formula; case; functional; remark; result
Bi segregant at the Al-terminated Cu(111)/α-Al2O3(0001) coincidence interface; area per solute 0.72 nm², supercell with 13:4 surface cells, rotation angle 13.9°, in-plane strains in Al2O3 of -4.2% and -4.2%; DFT (PBEsol); "not checked against measurements; an idealized interface, with no sites tried inside the Al2O3; the cell's two interfaces act on each other across the thin layer"; min E_seg vs. substitutional solute in bulk Cu (E_seg < 0: segregation favored) -1.49 eV
Ti at the Cu(111)/Ti-terminated TiN(111) coincidence interface; substituting on the most compressed Cu site, one solute atom per 0.66 nm², matched at 4:3 surface cells, rotated by 30°, TiN strained by -2.4% and -2.4%; r2SCAN meta-GGA; "not checked against measurements; an idealized interface, with no sites tried inside the TiN"; energy of the segregated solute minus that of the solute on a substitutional site in bulk Cu -0.10 eV
Co solute at the Σ5(210)[001] STGB in fcc Cu; one solute per 0.86 nm² of boundary area; RPBE; the same calculation in r2SCAN missed its lab check; min E_seg vs. substitutional solute in bulk Cu (E_seg < 0: segregation favored) 0.07 eV
fluorine at the coincidence-lattice interface of copper (111) with the tantalum-terminated (0001) face of WC-type TaN; most open Cu site, solute density 1/0.66 nm⁻², coincidence cell 4:3, twist 30°, ε(TaN) = -0.6%, -0.6%; r2SCAN meta-GGA; "not checked against measurements; an idealized interface, with no sites tried inside the TaN; the two sides sheared, so it depends on the coverage"; energy of the segregated solute minus that of the solute on a substitutional site in bulk Cu -0.78 eV